With PET-OMat-S (machine-learned potential), we obtain for a neutral nitrogen interstitial defect (N_i) in Pd6AgBi (#123) (32-atom cell, μi = μi(pure element)) a formation energy of 2.16 eV.

Calculations on a neutral arsenic-on-antimony antisite (As_Sb) in ordered AlP0.4As0.2Sb0.4 (#44) (70-atom cell, μi = μi(pure element)) with GGA-PBEsol yield a formation energy of -0.72 eV.

Calculations on the neutral tellurium vacancy (V_Te) (site 6 of 6) in a sheet of InGa2Te3 (36-atom cell, μi = μi(pure element)) with SevenNet-0+D3(BJ) (machine-learned potential) yield a formation energy of 1.05 eV.

Calculations on the neutral nitrogen vacancy (V_N) (next to 2 Hf and 4 Ti) in ordered Hf0.75Ti0.25N (#123) (32-atom cell, μi = μi(pure element)) with GGA-PBEsol yield a formation energy of 2.83 eV.

With OFR2, we obtain for LaHf2Pd9 (#123) a density of states within about 0.4 eV of the Fermi level of 0.134 states/eV per atom.

With WC, we obtain for Pd3Ni3GeSi2 (P31m) a density of states within about 0.4 eV of the Fermi level of 0.281 states/eV per atom.

Calculations on substitutional tellurium on the selenium site (Te_Se) (site 3 of 3) in titanium triselenide (#11) (substituted fraction x = 1/24) with rVV10 yield a density of states within about 0.4 eV of the Fermi level of 0.255 states/eV per atom.

Calculations on an isolated sheet of LaTlI (#164) (2-layer slab) with rVV10 yield an electron affinity of 3.73 eV.

Calculations on Mg3PdCu (#63) with HISS yield a density of states within about 0.4 eV of the Fermi level of 0.267 states/eV per atom.

With PBEsol+DMFT, we obtain for MnCo8 (#139) a largest lasting moment of a d shell in the paramagnet of 3.122 μB and a largest instantaneous moment of a d shell of 3.418 μB.

Calculations on Ag2Cu3Al8 (Cmmm) with HSEsol yield a calculated band gap of 0.00 eV.

With LDA, we obtain for the Cr5Fe3(010) surface (#65) (thickness t = 3.9 Å) a work function of 4.42 eV.

With r²SCAN, we obtain for SrCaMo2O8 (I-4) a volume of 13.8 Å³ per atom.

With r²SCAN, we obtain for Hf2TaFe (Fmmm) a density of 13.79 g/cm³, a mean distance to the nearest neighbour of 2.782 Å and a mean distance from Hf to its 13 nearest neighbours of 3.048 Å.

Calculations on Mg4Sc5Ni (#123) with WC (remark: doubtful: a missing or small moment may come from starting with too little spin, or none) yield a largest spin moment on one atom of 0.001 μB.

With HSE, we obtain for a (001) film of Fe5Co6Al (about 12 Å thick ({110} on the underlying cubic axes)) a magnetic moment of 2.08 μB per atom.

With LDA, we obtain for an isolated sheet of silver tetrachloroaurate a calculated widest gap near the Fermi level of 0.886 eV and a calculated gap between filled and empty levels of 0.886 eV.

With PET-OMat-S (machine-learned potential), we obtain for As substituting for Te in 2H-WTe2 (P63/mmc) (1 in 16) (remark: doubtful: it includes the strain energy of another functional's geometry) a substitution energy of 0.52 eV.

With sX-LDA, we obtain for a sheet of PbZnTe2 (R3m) (2 layers) a calculated band gap of 1.22 eV.

Calculations on substitutional silicon on the arsenic site (Si_As) in beta-diarsenic tritelluride (substituted fraction x = 1/14) with mBEEF (remark: doubtful: it includes the strain energy of another functional's geometry) yield a substitution energy of 0.54 eV.

Calculations on Fe2Zr3Si4 (#12) with GGA-PBEsol yield a formation energy of -0.86 eV per atom.

With r²SCAN, we obtain for a neutral N interstitial in Au5Cu3Sn8 (P3m1) (48-atom cell, from the pure elements) a formation energy of 2.15 eV.

With SCAN+rVV10, we obtain for Sb substituting for Te (next to 2 Cd and 2 Mg) in Mg3CdTe4 (P-4m2) (1 in 16) (remark: doubtful: it includes the strain energy of another functional's geometry) a substitution energy of 2.09 eV.

With PBEsol+DMFT, we obtain for RuFeCoGa (F-43m) a largest lasting moment of a d shell in the paramagnet of 2.620 μB and a largest instantaneous moment of a d shell of 2.830 μB.